crystal  case  method  net Bader charge on the adsorbate [e]  vacuum level shift on adsorption [eV]
RuCp2 adsorbed on β-Si3N4(0001) with 6.0 Cl and 6.0 NH per nm²  coverage 0.67 per nm², intact  r²SCAN+rVV10  0.00  -0.10